At the HSE06 level, La2RuFeSi4 (Amm2) shows a density of states N(E) averaged over approximately E_F ± 0.4 eV of 0.359 states/eV per atom.
At the HSE06 level, a neutral In vacancy in InGaNAs (Pmm2) (32-atom cell) shows a density of states N(E) averaged over approximately E_F ± 0.4 eV of 0.069 states/eV per atom.